Simulation summary

formula  symmetry  case  theory  remark  result
rhombohedral ScZn₃InO₆  R3m  at 4 gigapascals  LDA  -  computed electronic band gap 1.40 eV
Zr2S3Te  P3m1  -  rVV10  -  electronic DOS in a window of about ±0.2 eV centered on the Fermi energy 0.268 states/eV per atom; VRH shear modulus G 20.68 GPa; Hill-averaged Young's modulus 51.87 GPa; C11 104.1 GPa; C12 24.04 GPa; C13 12.49 GPa
tetragonal Nb₂Ru  I4/mcm  -  HSE06  -  computed electronic band gap 0.00 eV
KAg2PO3S  Cm  -  SevenNet-l3i5 (machine-learned potential)  -  bulk modulus B_0 36 GPa
D022 NbAl3  I4/mmm  -  MS-B86bl  -  electronic DOS in a window of about ±0.2 eV centered on the Fermi energy 0.156 states/eV per atom; mean carrier speed at the Fermi energy 2.857 10⁵ m/s
tetragonal RhNiCu₆  P4/mmm  -  PBEsol  -  lowest zone-center optical phonon frequency (negative if imaginary) 122.0 cm^-1; basal-plane resistivity due to electron-phonon scattering at 300 K 7.538 μΩ·cm; e-ph resistivity at 300 K (I ∥ c) 6.828 μΩ·cm; λ 0.173; electronic MFP λ_e (T = 300 K) 13.51 nm
tetragonal ZrV₂Ga₄  I4/mmm  -  PBEsol+DMFT  -  computed electronic band gap 0.00 eV
La4Pt4Sb3As  Imm2  -  r²SCAN  -  highest Γ-point phonon frequency of the simulation cell 203.3 cm^-1
rhombohedral NaGeCl₃  R3c  -  HSE06+BSE  -  binding energy of the lowest Q = 0 exciton 1.094 eV; optical gap (lowest bright exciton) 3.714 eV; refractive index at 589 nm including excitonic effects 1.943
GaAlSe3  Cmc21  -  HSE06+D3(BJ)  -  average electron effective mass 0.36 m₀
trigonal KCdYF₆  P312  -  r²SCAN  -  average volume per atom 18.3 Å³ per atom
Hf2MoAl3  R-3m  -  r²SCAN  -  electrical resistivity at 300 K 35.5 μΩ·cm
Nb3In  Pm-3n  -1% biaxial strain in the (110) plane  LDA  -  electronic DOS in a window of about ±0.2 eV centered on the Fermi energy 1.437 states/eV per atom; average of the two in-plane principal stresses (tension taken as positive) -0.872 GPa
hexagonal Ti₃Ir₂NiAl₃  P6̄2m  (0001) in-plane biaxial strain of +3%  r²SCAN  -  a-axis lattice constant 7.325 Å; cell length c 2.948 Å; density 8.094 g/cm³; mean nearest-neighbour (NN) spacing 2.584 Å; shortest Al–neighbor distance in the first coordination shell 2.444 Å; longest center-to-vertex distance in the Al coordination polyhedron 2.444 Å
cubic SrAg  Pm3̄m  using the SrMg cell parameters  TM  -  electronic DOS in a window of about ±0.2 eV centered on the Fermi energy 0.919 states/eV per atom; mean carrier speed at the Fermi energy 5.429 10⁵ m/s
rhombohedral Cu₂SnCl₆  R3  (0001) in-plane biaxial strain of -3%  rVV10  -  lowest zone-center optical phonon frequency (negative if imaginary) 60.87 cm^-1
tetragonal MoNi₅  P4/mmm  -  PBEsol  -  electronic DOS in a window of about ±0.4 eV centered on the Fermi energy 1.371 states/eV per atom; spin polarisation of the electronic states near the Fermi level -41.55 %; highest Γ-point phonon frequency of the simulation cell 289.6 cm^-1; max. atomic spin moment m_s 0.668 μB
tetragonal CsRbTe  P4/nmm  -  PBEsol+D3(BJ)-ATM  -  average volume per atom 50.0 Å³ per atom
monoclinic NiTa₂O₆  C2/m  -  vdW-DF  doubtful: it includes the strain energy of another functional's geometry  formation energy from the elements -2.51 eV atom⁻¹
Sr2GeS4  P21/m  -  DD-PBE0  -  computed lowest direct band-gap energy E_dir 4.031 eV
tetragonal ZrRuIrSi₂  I4̄m2  using the ZrRuCoSi₂ cell parameters  r²SCAN  -  mean nearest-neighbour (NN) spacing 2.430 Å; average distance from the Ir site to its 4 nearest neighbors 2.314 Å
cubic SnSi₃Ge₄  P4̄3m  -  HSE06  -  highest Γ-point phonon frequency of the simulation cell 399.8 cm^-1; alloy formation enthalpy from the F4̄3m parent compounds SiGe and SnGe 41.48 meV per atom
trigonal MgLaIr₂Ge₂  P3̄m1  -  HSE06  -  computed electronic band gap 0.00 eV
trigonal Al₃N₂P  P3m1  [0001]–[112̄0] shear strain: +3%  r²SCAN  -  computed electronic band gap 0.00 eV